Simulation summary

* −1% strained Cu(111) at 10000 Pa and 150 °C: RPBE lowest exchange energy with the second layer 0.00 eV, barrier of O + H 1.05 eV
* Os3Au-covered ruthenium (0001) strained by −1% and held at 150 °C under 100 Pa: our DFT code (PBE) lowest exchange energy with the second layer -0.32 eV, barrier of OH + H 0.92 eV, log10 of the cleaning time in seconds 6.41
* Pt/Ru(0001) (ε = −2%, T = 300 °C, p = 5 Pa): RPBE lowest exchange energy with the second layer 1.01 eV, barrier of O + H 0.70 eV, barrier of OH + H 0.29 eV
* +2% strained Os(0001) at 100 Pa and 25 °C: our DFT code (PBE) lowest exchange energy with the second layer 0.00 eV, barrier of OH + H 0.86 eV
* Rh3Pt-covered ruthenium (0001) strained by −2% and held at 200 °C under 10000 Pa: RPBE lowest exchange energy with the second layer 0.45 eV, barrier of O + H 1.05 eV, barrier of OH + H 0.67 eV
* Rh/Ru(0001): VASP (RPBE) lowest exchange energy with the second layer 0.35 eV, height of OH above the scaling line 0.01 eV, overpotential of oxygen reduction 1.16 V
* Pt-terminated Pt/Co bilayer supported on Ru(0001) at T = 150 °C: RPBE lowest exchange energy with the second layer 0.44 eV
* Pt/Ir(111) at 150 °C: VASP (RPBE) lowest exchange energy with the second layer 0.46 eV, desorption temperature 310 K, CO coverage 0.23 ML
* Pt/Rh(111) (ε = −1%, T = 150 °C, p = 10000 Pa): our DFT code (PBE) lowest exchange energy with the second layer 0.28 eV, barrier of O + H 0.75 eV, barrier of OH + H 0.19 eV, log10 of the cleaning time in seconds -3.89
* Cu3Au-covered ruthenium (0001) strained by −1% and held at 150 °C under 100 Pa: our DFT code (PBE) lowest exchange energy with the second layer 1.50 eV, barrier of O + H 0.79 eV, log10 of the cleaning time in seconds -0.37
* Pd overlayer on Ru(0001) at a temperature of 250 °C and a pressure of 100 Pa: VASP (RPBE) lowest exchange energy with the second layer 1.00 eV, barrier of O + H 0.97 eV, barrier of OH + H 0.68 eV, log10 of the cleaning time in seconds -1.18
* Au3Ag on the Au(111) substrate at a temperature of 150 °C and a pressure of 100 Pa: RPBE lowest exchange energy with the second layer -0.10 eV, barrier of O + H 0.76 eV, barrier of OH + H 0.33 eV
* Pt3In on the Ir(111) substrate at a temperature of 170 °C and a pressure of 10000 Pa: VASP (RPBE) lowest exchange energy with the second layer 0.84 eV, barrier of O + H 0.94 eV, barrier of OH + H 0.69 eV, log10 of the cleaning time in seconds -1.23
* Ag3Au/Pt(111), 400 °C, 10000 Pa: RPBE lowest exchange energy with the second layer 0.33 eV, barrier of O + H 0.80 eV, barrier of OH + H 0.41 eV
* Ag3Pd-covered palladium (111) strained by −1% and held at 170 °C under 2 Pa: RPBE lowest exchange energy with the second layer 0.15 eV, barrier of O + H 0.71 eV
* Os3Pd on the Os(0001) substrate at a temperature of 300 °C and a pressure of 100 Pa: RPBE lowest exchange energy with the second layer 1.25 eV, barrier of O + H 1.78 eV, barrier of OH + H 1.07 eV
* Ru(0001)-supported Ir3Au: RPBE lowest exchange energy with the second layer 0.18 eV, height of OH above the scaling line 0.15 eV, dissolution potential 1.20 V
* stack of Cu3Pd on nickel on copper (111) at T = 150 °C: our DFT code (PBE) lowest exchange energy with the second layer 0.22 eV, CO adsorption energy -1.39 eV, C-O stretch of atop CO 2060 cm⁻¹
* Pt3Au/Rh/Pd(111): RPBE lowest exchange energy with the second layer 0.17 eV, dissolution potential 1.35 V
* Pt/Ru(0001) with an interlayer of Re (25 °C, 1 Pa): our DFT code (PBE) lowest exchange energy with the second layer 1.09 eV, barrier of O + H 0.64 eV, barrier of OH + H 0.43 eV, log10 of the cleaning time in seconds 0.46
* Pt3Au on the Pt(111) substrate at a temperature of 400 °C and a pressure of 100 Pa: VASP (RPBE) lowest exchange energy with the second layer 0.37 eV, barrier of OH + H 0.68 eV, log10 of the cleaning time in seconds -2.08